DFT results

According to rev-vdW-DF2//r2SCAN+rVV10, the SiCl4/monoclinic HfO2(-111) adsorption system, bare surface (non-dissociative adsorption, θ = 0.76 nm⁻²) (remark: not checked against measurements; at best metastable, as a reacted form is lower in r2SCAN+rVV10) has an E_ad (negative values indicate attraction to the surface) of -1.46 eV. According to RPA+rSE@PBEsol//r2SCAN+rVV10, EtOH adsorbed on Si(111), with one H on each top Si atom (coverage 0.87 per nm², intact) (remark: not checked against measurements) has an E_ad (negative values indicate attraction to the surface) of -0.22 eV. At the HSE06-D3//r2SCAN+rVV10 level, the SiH4 adsorption complex on OH-covered amorphous SiO2, with 4.1 OH groups/nm² (non-dissociative adsorption, θ = 0.69 nm⁻²) (remark: the same calculation in r2SCAN+rVV10 missed its lab check; one small patch, and a learned potential made the glass; the surface is metastable, as it has a lower form) shows an E_ad (negative values indicate attraction to the surface) of -0.41 eV. At the HSE06-D3//r2SCAN+rVV10 level, AlMe3 adsorbed on chlorinated α-Al2O3(0001), with 5.1 terminal Cl and 5.1 bridging OH per nm² (non-dissociative adsorption, θ = 0.73 nm⁻²) (remark: not checked against measurements; counts from the monomer, though the vapour can be largely dimers; at best metastable, as a reacted form is lower in r2SCAN+rVV10) shows an E_ad (negative values indicate attraction to the surface) of -0.61 eV. According to rev-vdW-DF2, MoO2F(ads) on Mo(321) (remark: this method missed its lab check) has an adsorption energy, with more negative values meaning stronger binding of -6.21 eV and a formation energy ΔE_f with respect to solid molybdenum and gaseous HF, H2O and H2 of -4.36 eV. According to RPBE//rev-vdW-DF2, H2 adsorbed on Ru(0001) precovered with 1.3 dmpd per nm² (1.59 nm² cell, dmpd: 2,4-dimethylpentadienyl) (remark: the same calculation in rev-vdW-DF2 missed its lab check on clean surfaces) has an adsorption energy, with more negative values meaning stronger binding of -0.30 eV.